First-principles data

Task: estimate the r2SCAN meta-GGA result for Hf6Zn6O [Fd-3m].
Answer: L* 77, CIELAB a* 1, CIELAB b* 1 and C*$_{ab}$ 2

Task: estimate the r2SCAN meta-GGA result for B2 IrY [Pm-3m, cubic].
Answer: L* 80, CIELAB a* 4, CIELAB b* 32 and C*$_{ab}$ 32

Q: What does r2SCAN meta-GGA give for HfSb [P6$_3$/mmc, hexagonal]?
A: The L* is 70, the CIELAB a* is 1, the CIELAB b* is -3 and the C*$_{ab}$ is 4.

Task: estimate the r2SCAN meta-GGA result for Rh$_4$MoZr$_5$ [P4/mmm, tetragonal].
Answer: L* 76, CIELAB a* 2, CIELAB b* 4 and C*$_{ab}$ 5

Q: What does r2SCAN meta-GGA give for Sn$_2$In$_3$Sr$_2$ [C2/m, monoclinic]?
A: The L* is 82, the CIELAB a* is 0.00, the CIELAB b* is -2 and the C*$_{ab}$ is 2.

Task: estimate the r²SCAN+rVV10 result for CuY$_4$Te$_3$ [Cmmm, orthorhombic].
Answer: L* 57, CIELAB a* 8, CIELAB b* -7 and C*$_{ab}$ 11

Q: What does r2SCAN meta-GGA give for Ca2Ni5Zn12 [R-3m]?
A: The L* is 81, the CIELAB a* is 4, the CIELAB b* is 3 and the C*$_{ab}$ is 5.

Task: estimate the r2SCAN meta-GGA result for ZnRh$_3$Mo$_2$ [P4/mmm, tetragonal].
Answer: L* 84, CIELAB a* 0.00, CIELAB b* 0.00 and C*$_{ab}$ 0.00

Q: What does r2SCAN meta-GGA give for Ir$_6$Sc$_5$Y [Cmmm, orthorhombic]?
A: The L* is 78, the CIELAB a* is 3, the CIELAB b* is 27 and the C*$_{ab}$ is 28.

Task: estimate the r2SCAN meta-GGA result for CaMoRuP2 [I-4m2].
Answer: L* 71, CIELAB a* -2, CIELAB b* -1 and C*$_{ab}$ 2

Q: What does r2SCAN meta-GGA give for Ca2Pd2ZnGa [#72]?
A: The L* is 87, the CIELAB a* is -3, the CIELAB b* is 14 and the C*$_{ab}$ is 15.

Q: What does r2SCAN meta-GGA give for ZnNa$_2$Ge [Cmcm, orthorhombic]?
A: The L* is 78, the CIELAB a* is -4, the CIELAB b* is -2 and the C*$_{ab}$ is 4.

Q: What does r²SCAN+rVV10 give for RuTh$_6$Te$_2$ [P-62m, hexagonal]?
A: The L* is 85, the CIELAB a* is 2, the CIELAB b* is 10 and the C*$_{ab}$ is 10.

Q: What does r²SCAN+rVV10 give for Bi$_2$Sr$_3$O [Cmcm, orthorhombic]?
A: The L* is 67, the CIELAB a* is -2, the CIELAB b* is 20 and the C*$_{ab}$ is 21.

Q: What does r2SCAN meta-GGA give for SnAu$_2$BaSi [P4/nmm, tetragonal]?
A: The L* is 75, the CIELAB a* is -2, the CIELAB b* is -1 and the C*$_{ab}$ is 2.

Task: estimate the r2SCAN meta-GGA result for C49-titanium disilicide.
Answer: L* 77, CIELAB a* 0.00, CIELAB b* 1 and C*$_{ab}$ 1